At the DFT (r2SCAN) level, LaSiBO5 [P3_1] shows a volumetric mass density of 4.64 g cm⁻³, an E_hull (compound itself excluded from the hull) of -26 meV atom⁻¹ and a cohesive energy (E_coh) of 6.87 eV atom⁻¹. At the DFT (r2SCAN) level, Ruddlesden-Popper K3Zn2F7 shows a volumetric mass density of 3.66 g cm⁻³, an E_hull (compound itself excluded from the hull) of 0 meV atom⁻¹ and a cohesive energy (E_coh) of 3.83 eV atom⁻¹. According to DFT (r2SCAN), In4As3N [P-43m] has a volumetric mass density of 5.87 g cm⁻³, an E_hull (compound itself excluded from the hull) of 141 meV atom⁻¹, a cohesive energy (E_coh) of 3.05 eV atom⁻¹ and a Fermi-level density of states of 0.04 per eV per atom. At the r2SCAN+rVV10 level, LiScSi2O6 [C2/c] shows a volumetric mass density of 3.10 g cm⁻³, an E_hull (compound itself excluded from the hull) of -8 meV atom⁻¹ and a cohesive energy (E_coh) of 6.45 eV atom⁻¹. According to r2SCAN+rVV10, GdV3O9 [P2_1/m] has a volumetric mass density of 5.39 g cm⁻³, an E_hull (compound itself excluded from the hull) of 88 meV atom⁻¹ and a cohesive energy (E_coh) of 6.22 eV atom⁻¹. According to DFT (r2SCAN), La16CuO16Se3S8 [Cm] has a volumetric mass density of 5.56 g cm⁻³, an E_hull (compound itself excluded from the hull) of 50 meV atom⁻¹ and a cohesive energy (E_coh) of 6.37 eV atom⁻¹. At the r2SCAN+rVV10 level, ordered In0.5Al0.5O [R-3m] shows a volumetric mass density of 6.21 g cm⁻³, an E_hull (compound itself excluded from the hull) of 60 meV atom⁻¹, a cohesive energy (E_coh) of 5.47 eV atom⁻¹ and a Fermi-level density of states of 0.00 per eV per atom. According to r2SCAN+rVV10, Na4(AsO4)(OH) [Pnma] has a volumetric mass density of 3.10 g cm⁻³, an E_hull (compound itself excluded from the hull) of -12 meV atom⁻¹ and a cohesive energy (E_coh) of 3.98 eV atom⁻¹. At the r2SCAN+rVV10 level, Hf2O [P-31m] shows a volumetric mass density of 13.66 g cm⁻³, an E_hull (compound itself excluded from the hull) of 19 meV atom⁻¹, a cohesive energy (E_coh) of 7.36 eV atom⁻¹ and a Fermi-level density of states of 0.23 per eV per atom. According to r2SCANh, Ba7YCu16O16 [I-42m] has a volumetric mass density of 6.02 g cm⁻³ and an E_hull (compound itself excluded from the hull) of 80 meV atom⁻¹. At the DFT (r2SCAN) level, ZrCuAl2 [P4/mmm] shows a volumetric mass density of 5.34 g cm⁻³, a cohesive energy (E_coh) of 4.64 eV atom⁻¹ and a Fermi-level density of states of 0.356 per eV per atom. Measurements on HfSi2 (Cmcm) find a density of 8030 kg/m³, or 8.03 g/cm³ (C49). At the DFT (r2SCAN) level, C49 hafnium disilicide [Cmcm] shows a volumetric mass density of 8.02 g cm⁻³, an E_hull (compound itself excluded from the hull) of 12 meV atom⁻¹, a cohesive energy (E_coh) of 5.82 eV atom⁻¹ and a Fermi-level density of states of 0.21 per eV per atom. According to DFT (r2SCAN), Ag4SiO4 [P42/n] has a volumetric mass density of 6.64 g cm⁻³, an E_hull (compound itself excluded from the hull) of -9 meV atom⁻¹ and a cohesive energy (E_coh) of 4.16 eV atom⁻¹. According to r2SCAN+rVV10, Gd6Zn23 [Fm-3m] has a volumetric mass density of 8.20 g cm⁻³, an E_hull (compound itself excluded from the hull) of 18 meV atom⁻¹, a cohesive energy (E_coh) of 2.56 eV atom⁻¹ and a Fermi-level density of states of 0.37 per eV per atom. According to DFT (r2SCAN), FeRh5Ga4 [P4/mmm] has a volumetric mass density of 10.46 g cm⁻³, an E_hull (compound itself excluded from the hull) of 17 meV atom⁻¹, a cohesive energy (E_coh) of 4.96 eV atom⁻¹ and a Fermi-level density of states of 0.31 per eV per atom. According to DFT (r2SCAN), Sr8Pd23MoO32 [I-4m2] has a volumetric mass density of 7.77 g cm⁻³, an E_hull (compound itself excluded from the hull) of 76 meV atom⁻¹, a cohesive energy (E_coh) of 4.54 eV atom⁻¹ and a Fermi-level density of states of 0.12 per eV per atom. At the DFT (r2SCAN) level, YAgW2O8 [C2/m] shows a volumetric mass density of 7.54 g cm⁻³, an E_hull (compound itself excluded from the hull) of -42 meV atom⁻¹ and a cohesive energy (E_coh) of 6.26 eV atom⁻¹. At the DFT (r2SCAN) level, AcPtI [P-3m1] shows a volumetric mass density of 8.37 g cm⁻³, an E_hull (compound itself excluded from the hull) of -13 meV atom⁻¹ and a cohesive energy (E_coh) of 4.98 eV atom⁻¹. According to r2SCAN+rVV10, IrTe7Se32 [P1] has a volumetric mass density of 4.98 g cm⁻³, an E_hull (compound itself excluded from the hull) of 129 meV atom⁻¹ and a cohesive energy (E_coh) of 2.69 eV atom⁻¹. According to rev-vdW-DF2, AgCuSe4 [P2_1/m] has a volumetric mass density of 6.14 g cm⁻³, an E_hull (compound itself excluded from the hull) of 19 meV atom⁻¹ and a Fermi-level density of states of 0.17 per eV per atom. At the DFT (r2SCAN) level, chalcopyrite magnesium germanium arsenide shows a volumetric mass density of 4.16 g cm⁻³, an E_hull (compound itself excluded from the hull) of 8 meV atom⁻¹ and a cohesive energy (E_coh) of 3.19 eV atom⁻¹. According to DFT (r2SCAN), Yb2V2O7 [Fd-3m] has a volumetric mass density of 7.60 g cm⁻³, an E_hull (compound itself excluded from the hull) of 36 meV atom⁻¹ and a cohesive energy (E_coh) of 6.09 eV atom⁻¹. At the DFT (r2SCAN) level, Ca4Ag3In [R-3m] shows a volumetric mass density of 4.81 g cm⁻³, an E_hull (compound itself excluded from the hull) of 16 meV atom⁻¹, a cohesive energy (E_coh) of 2.78 eV atom⁻¹ and a Fermi-level density of states of 0.44 per eV per atom. At the r2SCAN+rVV10 level, Ga2SnI8 [C2/m] (no spin) shows a volumetric mass density of 4.59 g cm⁻³ and a cohesive energy (E_coh) of 2.45 eV atom⁻¹. At the DFT (r2SCAN) level, LaPrS3 [Pnma] shows a volumetric mass density of 5.02 g cm⁻³ and an E_hull (compound itself excluded from the hull) of -5 meV atom⁻¹. At the DFT (r2SCAN) level, Fe2TiAl [Fm-3m] shows a volumetric mass density of 6.39 g cm⁻³, an E_hull (compound itself excluded from the hull) of 45 meV atom⁻¹ and a Fermi-level density of states of 0.78 per eV per atom. According to r2SCAN+rVV10, KTa2S4 [Imm2] (no spin) has a volumetric mass density of 5.66 g cm⁻³, a cohesive energy (E_coh) of 5.67 eV atom⁻¹ and a Fermi-level density of states of 0.334 per eV per atom. At the DFT (r2SCAN) level, Pt5Ga3 [Cmmm] shows a volumetric mass density of 16.53 g cm⁻³, an E_hull (compound itself excluded from the hull) of 24 meV atom⁻¹, a cohesive energy (E_coh) of 5.18 eV atom⁻¹ and a Fermi-level density of states of 0.31 per eV per atom. In experiments on BiAlO3 (R3c), the density is 8.201 g/cm³ (perovskite, from unit-cell volume). According to r2SCAN+rVV10, rhombohedral BiAlO3 [R3c] has a volumetric mass density of 8.58 g cm⁻³ and a cohesive energy (E_coh) of 5.31 eV atom⁻¹. According to DFT (r2SCAN), Ca5ZnO6 [P4/mmm] has a volumetric mass density of 3.81 g cm⁻³ and a cohesive energy (E_coh) of 5.31 eV atom⁻¹. Experiment gives Bi2Te3 (R-3m) a density of 7.74 g/cm³ (tellurobismuthite). At the r2SCAN+D4 level, tellurobismuthite (bismuth telluride) shows a volumetric mass density of 7.51 g cm⁻³. At the DFT (r2SCAN) level, HfTaSi [I4/mmm] shows a volumetric mass density of 12.11 g cm⁻³, an E_hull (compound itself excluded from the hull) of 41 meV atom⁻¹, a cohesive energy (E_coh) of 7.03 eV atom⁻¹ and a Fermi-level density of states of 0.38 per eV per atom.